At the optB88-vdW level, Hf3Nb6Al5Hg [Pmc21] (far pair) shows a density of electronic states g(E) within roughly 0.4 eV on either side of the Fermi level of 0.755 states/eV per atom.
According to r²SCAN, a substitutional Si impurity at the Al site (SiAl) (4-fold site) in hexagonal Ba₄CaInAl₅ [P-6m2, #187] (1 of 20 replaced) has a density of electronic states g(E) within roughly 0.4 eV on either side of the Fermi level of 0.532 states/eV per atom.
At the HSE level, W substituting for Cu in infinite-layer SrCuO2 [P4/mmm] (1 in 8) shows a density of electronic states g(E) within roughly 0.4 eV on either side of the Fermi level of 0.135 states/eV per atom.
At the LDA level, a neutral Sb interstitial in Ti$_2$SbS [R3m] (52-atom cell) shows a density of electronic states g(E) within roughly 0.4 eV on either side of the Fermi level of 0.764 states/eV per atom.
At the HSEsol level, a Cr dopant on a Cu site (next to 4 Al and 4 Cu) in D03 AlCu$_3$ (1 in 24) shows a density of electronic states g(E) within roughly 0.4 eV on either side of the Fermi level of 0.232 states/eV per atom, a spin polarization near the Fermi level of -3.30 % and a largest on-site spin moment of 3.730 Bohr magnetons.
According to HSE, W$_2$Ta$_3$TiN$_6$ [P3m1] has a density of electronic states g(E) within roughly 0.4 eV on either side of the Fermi level of 0.245 states/eV per atom, a spin polarization near the Fermi level of -22.16 % and a largest on-site spin moment of 0.314 Bohr magnetons.
At the GGA-PBEsol level, a Cd dopant on a Cu site (site 1 of 3) in Sn$_3$Cu$_4$AuLa$_2$ [C222] (1 in 12) shows a density of electronic states g(E) within roughly 0.4 eV on either side of the Fermi level of 0.443 states/eV per atom.
According to r2SCAN+SOC, a Pt dopant on an Au site in Ga$_6$AuY [P4/mmm] (1 in 4) has a density of electronic states g(E) within roughly 0.4 eV on either side of the Fermi level of 0.258 states/eV per atom.
At the r2SCAN+SOC level, neutral antisite Pt on the Hf sublattice in B33 PtHf (24-atom cell) shows a density of electronic states g(E) within roughly 0.4 eV on either side of the Fermi level of 0.500 states/eV per atom.
At the r2SCAN+D3(BJ) level, Ir4Pt5 [I4/mmm] shows a density of electronic states g(E) within roughly 0.4 eV on either side of the Fermi level of 1.328 states/eV per atom.
At the v2-sregTM level, Pt$_5$S$_5$Se$_3$Te$_2$ [P3m1] shows a density of electronic states g(E) within roughly 0.4 eV on either side of the Fermi level of 0.264 states/eV per atom.
According to GGA-PBEsol, a neutral S vacancy (3-fold site) in Rh$_3$S$_8$ [R$\bar{3}$] (33-atom cell) has a density of electronic states g(E) within roughly 0.4 eV on either side of the Fermi level of 0.298 states/eV per atom.
According to HSE, neutral antisite Zn on the Zr sublattice in Zn$_2$AgZr [P4/mmm] (32-atom cell) has a density of electronic states g(E) within roughly 0.4 eV on either side of the Fermi level of 0.412 states/eV per atom.
According to r2SCAN+SOC, ordered Sn$_{0.4}$Si$_{0.1}$Ge$_{0.5}$ [Cm] has a density of electronic states g(E) within roughly 0.4 eV on either side of the Fermi level of 0.061 states/eV per atom.
According to r²SCAN, a neutral Te vacancy (next to 3 Sb) in ScSbSeTe$_2$ [C2/m] (30-atom cell) has a density of electronic states g(E) within roughly 0.4 eV on either side of the Fermi level of 0.199 states/eV per atom.
At the HISS level, a Hf dopant on a Ti site (site 1 of 3) in Ta$_3$Ti$_5$C$_4$ [R3m] (1 in 20) shows a density of electronic states g(E) within roughly 0.4 eV on either side of the Fermi level of 0.408 states/eV per atom.